Simulation summary

| Formula | Case | Theory | Remark | Calculated band-gap energy (counting any defect levels) [eV] |
|---|---|---|---|---|
| polar Pca2₁ ZrO2 with cation-site fractions of 6.25% Ba and 6.25% W | fully relaxed, single Zr28Ba2W2O64 SQS | r2SCAN+rVV10 | not checked against measurements | 2.95 |